DFT results

Calculations on an O atom (in C2H4O2; bonded to H and C; donating an H bond to O) of reacted acetic acid (turned into C3H7O2 (with CH3 from the slab, on Si)) on amorphous SiO2 surface with Si-CH3 species at an areal density of 4.1 nm⁻² (coverage 0.69 per nm²) with r2SCAN ΔSCF on r2SCAN+rVV10 geometries (remark: its lab check passed, but had no case like this; one small patch, and a learned potential made the glass; other products may be lower) yield an O 1s binding energy (referenced to the vacuum level of the adsorbate-free surface, calibrated to one measured line) of 537.21 eV, an O 1s binding energy shift relative to the substrate peak of -0.13 eV, an O 1s CLS in the initial-state approximation, relative to the substrate peak of -0.43 eV and an O 1s XPS shift due to final-state effects, measured from the substrate's own peak of 0.30 eV.
With PBEsol ΔSCF on r2SCAN+rVV10 geometries, we obtain for a surface O atom (bonded to H, and to C of the adsorbate; donating an H bond to O; 0.2 Å below the adsorbate-free surface's top heavy atom) beside reacted HCHO (turned into CH3O2 (with OH from the slab, on Hf)) on amorphous HfO2 with 6.7 OH groups/nm² (coverage 0.84 per nm²) (remark: its lab check passed, but had no case like this; one small patch, and a learned potential made the glass; other products may be lower) an O 1s binding energy (referenced to the vacuum level of the adsorbate-free surface, calibrated to one measured line) of 536.67 eV and an O 1s binding energy shift relative to the substrate peak of 2.16 eV.